Calculated properties

ZrN in Fm3̄m, No. 225, uniaxial strain ε_zz, z ⊥ (111), ε_xx = ε_yy = ε_xy = 0 by DFT (r2SCAN) (remark: not checked against measurements; in r2SCAN an instability sets in before the peak) => theoretical strength in uniaxial strain, taken at the first true-stress peak 86.4 GPa, engineering tensile strain at peak stress 45 %, ratio of theoretical strength to longitudinal modulus 0.201